Calculated properties

Q: What does DD-r²SCAN give for the P_O defect in monoclinic hafnium oxide (No. 14) (O site type: 3 × Hf at mean 2.08 Å, spin polarization 0 μB at q = +5 and 1 μB at q = +4, metastable minimum used for q = +4) (remark: it has rearranged away from the named sites; one charge is never the lowest (negative U); such values missed their lab check)?
A: The relaxation energy in charge state +5, from the equilibrium geometry of charge state +4 is 2.60 eV, the Huang-Rhys parameter for charge state +5, from the relaxed geometry of charge state +4 is 48, the effective vibrational energy ħΩ of the charge +5 state along the +5/+4 configuration coordinate is 52 meV, the relaxation energy in charge state +4, from the equilibrium geometry of charge state +5 is 1.44 eV, the Huang-Rhys parameter for charge state +4, from the relaxed geometry of charge state +5 is 47 and the effective vibrational energy ħΩ of the charge +4 state along the +5/+4 configuration coordinate is 26 meV.

Task: estimate the r2SCAN meta-GGA result for the S_Si defect in 4H-silicon carbide (quasi-cubic Si site, spin moment 1 μB in charge state -1 and 0 μB in charge state -2) (remark: one charge would lose its carrier to a band; such values missed their lab check).
Answer: relaxation energy in charge state -1, from the equilibrium geometry of charge state -2 0.38 eV, Huang-Rhys parameter for charge state -1, from the relaxed geometry of charge state -2 8.4, effective vibrational energy ħΩ of the charge -1 state along the -1/-2 configuration coordinate 38 meV, relaxation energy in charge state -2, from the equilibrium geometry of charge state -1 0.37 eV, Huang-Rhys parameter for charge state -2, from the relaxed geometry of charge state -1 8.2 and effective vibrational energy ħΩ of the charge -2 state along the -1/-2 configuration coordinate 38 meV

Task: estimate the HSE06 hybrid DFT result for the Ga_Hf defect in HfZrO₄ (HZO) (No. 7) (net spin moment: 1 μB for charge 0, 0 μB for charge -1) (remark: the same atoms are lower as another defect; from an extrapolated curve; such values missed their lab check).
Answer: relaxation energy in charge state 0, from the equilibrium geometry of charge state -1 1.17 eV and Huang-Rhys parameter for charge state 0, from the relaxed geometry of charge state -1 35

Task: estimate the r2SCAN meta-GGA result for the S_O defect in InGaZnO₄ (IGZO) (No. 10) (cation-ordered structure, O site coordinated by 1 Ga + 3 In, average distance 2.15 Å, total magnetic moment 0 μB for q = +6 and 1 μB for q = +5, metastable configuration for q = +6) (remark: it has rearranged away from the named sites; the same atoms are lower as another defect; one charge is never the lowest (negative U); an unsure charge correction; such values missed their lab check).
Answer: relaxation energy in charge state +6, from the equilibrium geometry of charge state +5 1.74 eV, Huang-Rhys parameter for charge state +6, from the relaxed geometry of charge state +5 46, effective vibrational energy ħΩ of the charge +6 state along the +6/+5 configuration coordinate 35 meV and effective vibrational energy ħΩ of the charge +5 state along the +6/+5 configuration coordinate 25 meV

Q: What does HISS give for Pt on Si's site in beta-Si3N4 (P63/m) (net spin 1 μB at charge -1 and 0 μB at charge -2) (remark: the spin is unsure; such values missed their lab check)?
A: The relaxation energy in charge state -1, from the equilibrium geometry of charge state -2 is 0.93 eV, the Huang-Rhys parameter for charge state -1, from the relaxed geometry of charge state -2 is 28, the effective vibrational energy ħΩ of the charge -1 state along the -1/-2 configuration coordinate is 27 meV, the relaxation energy in charge state -2, from the equilibrium geometry of charge state -1 is 0.83 eV, the Huang-Rhys parameter for charge state -2, from the relaxed geometry of charge state -1 is 27 and the effective vibrational energy ħΩ of the charge -2 state along the -1/-2 configuration coordinate is 24 meV.

Task: estimate the DD-r²SCAN result for the Cd_Si defect in alpha-quartz silica (No. 154) (net spin moment: 1 μB for charge -1, 0 μB for charge -2) (remark: such values missed their lab check).
Answer: relaxation energy in charge state -1, from the equilibrium geometry of charge state -2 1.52 eV, Huang-Rhys parameter for charge state -1, from the relaxed geometry of charge state -2 71, effective vibrational energy ħΩ of the charge -1 state along the -1/-2 configuration coordinate 17 meV, relaxation energy in charge state -2, from the equilibrium geometry of charge state -1 1.83 eV, Huang-Rhys parameter for charge state -2, from the relaxed geometry of charge state -1 69 and effective vibrational energy ħΩ of the charge -2 state along the -1/-2 configuration coordinate 22 meV

Task: estimate the r2SCAN meta-GGA result for the Si_Al defect in AlN (aluminum nitride) (net spin moment: 1 μB for charge 0, 0 μB for charge -1) (remark: one charge is never the lowest (negative U); such values missed their lab check).
Answer: relaxation energy in charge state 0, from the equilibrium geometry of charge state -1 1.82 eV, Huang-Rhys parameter for charge state 0, from the relaxed geometry of charge state -1 32, effective vibrational energy ħΩ of the charge 0 state along the 0/-1 configuration coordinate 53 meV, effective vibrational energy ħΩ of the charge -1 state along the 0/-1 configuration coordinate 48 meV and free-to-bound emission linewidth at 0 K (hole capture in charge state -1) 0.69 eV

Task: estimate the HISS result for interstitial Ru in alpha-Al2O3 (R-3c) (net spin 1 μB at charge -1 and 0 μB at charge -2) (remark: one charge is never the lowest (negative U); such values missed their lab check).
Answer: relaxation energy in charge state -1, from the equilibrium geometry of charge state -2 1.82 eV, Huang-Rhys parameter for charge state -1, from the relaxed geometry of charge state -2 54, effective vibrational energy ħΩ of the charge -1 state along the -1/-2 configuration coordinate 28 meV, relaxation energy in charge state -2, from the equilibrium geometry of charge state -1 1.91 eV, Huang-Rhys parameter for charge state -2, from the relaxed geometry of charge state -1 45 and effective vibrational energy ħΩ of the charge -2 state along the -1/-2 configuration coordinate 37 meV

Q: What does HISS give for the Cr_Ga defect in beta-gallium oxide (No. 12) (4-fold O-coordinated Ga site, mean distance 1.84 Å, total magnetic moment 0 μB for q = +3 and 1 μB for q = +2) (remark: such values missed their lab check)?
A: The relaxation energy in charge state +3, from the equilibrium geometry of charge state +2 is 1.24 eV, the Huang-Rhys parameter for charge state +3, from the relaxed geometry of charge state +2 is 27, the effective vibrational energy ħΩ of the charge +3 state along the +3/+2 configuration coordinate is 41 meV, the relaxation energy in charge state +2, from the equilibrium geometry of charge state +3 is 1.29 eV, the Huang-Rhys parameter for charge state +2, from the relaxed geometry of charge state +3 is 28 and the effective vibrational energy ħΩ of the charge +2 state along the +3/+2 configuration coordinate is 41 meV.

Task: estimate the HISS result for the Ni_In defect in cubic indium oxide (6-fold O-coordinated In site, mean distance 2.18 Å, total magnetic moment 1 μB for q = 0 and 2 μB for q = -1) (remark: such values missed their lab check).
Answer: relaxation energy in charge state 0, from the equilibrium geometry of charge state -1 1.06 eV, Huang-Rhys parameter for charge state 0, from the relaxed geometry of charge state -1 24, effective vibrational energy ħΩ of the charge 0 state along the 0/-1 configuration coordinate 40 meV, relaxation energy in charge state -1, from the equilibrium geometry of charge state 0 1.39 eV, Huang-Rhys parameter for charge state -1, from the relaxed geometry of charge state 0 36 and effective vibrational energy ħΩ of the charge -1 state along the 0/-1 configuration coordinate 36 meV

Q: What does r2SCAN meta-GGA give for Ru on Zr's site in monoclinic ZrO2 (P21/c) (net spin 3 μB at charge +1 and 2 μB at charge 0) (remark: such values missed their lab check)?
A: The relaxation energy in charge state +1, from the equilibrium geometry of charge state 0 is 0.69 eV, the Huang-Rhys parameter for charge state +1, from the relaxed geometry of charge state 0 is 13, the effective vibrational energy ħΩ of the charge +1 state along the +1/0 configuration coordinate is 44 meV, the relaxation energy in charge state 0, from the equilibrium geometry of charge state +1 is 0.74 eV, the Huang-Rhys parameter for charge state 0, from the relaxed geometry of charge state +1 is 14 and the effective vibrational energy ħΩ of the charge 0 state along the +1/0 configuration coordinate is 45 meV.

Task: estimate the r2SCAN meta-GGA result for the Li_Ga defect in GaN (gallium nitride) (net spin moment: 2 μB for charge 0, 1 μB for charge -1) (remark: from an extrapolated curve; such values missed their lab check).
Answer: relaxation energy in charge state 0, from the equilibrium geometry of charge state -1 0.22 eV and Huang-Rhys parameter for charge state 0, from the relaxed geometry of charge state -1 4.6

Q: What does HSE06 hybrid DFT give for the Cl_Si defect in Si (silicon) (net spin moment: 1 μB for charge +2, 0 μB for charge +1) (remark: the spin is unsure; may be a broken-symmetry spin state; such values missed their lab check)?
A: The relaxation energy in charge state +2, from the equilibrium geometry of charge state +1 is 0.09 eV, the Huang-Rhys parameter for charge state +2, from the relaxed geometry of charge state +1 is 5.1, the effective vibrational energy ħΩ of the charge +2 state along the +2/+1 configuration coordinate is 18 meV, the relaxation energy in charge state +1, from the equilibrium geometry of charge state +2 is 0.07 eV, the Huang-Rhys parameter for charge state +1, from the relaxed geometry of charge state +2 is 4.2 and the effective vibrational energy ħΩ of the charge +1 state along the +2/+1 configuration coordinate is 17 meV.

Task: estimate the r2SCAN meta-GGA result for the V_Si defect in zincblende SiGe (ordered compound, not a random alloy, M_tot(q = -1) = 3 μB, M_tot(q = -2) = 2 μB) (remark: the spin is unsure; such values missed their lab check).
Answer: relaxation energy in charge state -1, from the equilibrium geometry of charge state -2 0.13 eV, Huang-Rhys parameter for charge state -1, from the relaxed geometry of charge state -2 10, effective vibrational energy ħΩ of the charge -1 state along the -1/-2 configuration coordinate 13 meV, relaxation energy in charge state -2, from the equilibrium geometry of charge state -1 0.09 eV, Huang-Rhys parameter for charge state -2, from the relaxed geometry of charge state -1 7.7 and effective vibrational energy ħΩ of the charge -2 state along the -1/-2 configuration coordinate 11 meV